First-principles data

With r2SCAN+rVV10, we obtain for SnSb₂Te (space group #166) a total magnetic moment per atom of 0.00 Bohr magnetons per atom.

With r2SCAN+rVV10, we obtain for LaCr₂As₃ (space group #194) a total magnetic moment per atom of 0.00 Bohr magnetons per atom.